Computed values

According to HSE06 hybrid DFT, ordered CsNa0.5Li0.5Te0.25Se0.75 (Fmm2) (remark: doubtful: it includes the strain energy of another functional's geometry) has an energy relative to the composition-weighted average of Cs2NaLiTe2 and Cs2NaLiSe2 in their P-4m2 forms of 8.753 meV/atom.